- Ti2Mo2C3 (No. 12), +0.75% biaxial strain in the (001) plane: r2SCAN density of states within about 0.2 eV of the Fermi level 0.372 states/eV per atom, energy relative to the unstrained cell 1.980 meV/atom, mean in-plane stress, positive in tension 3.590 GPa
- PtGe2 (Fm-3m): PBEsol density of states within about 0.2 eV of the Fermi level 0.417 states/eV per atom, mean Fermi velocity 7.499 10⁵ m/s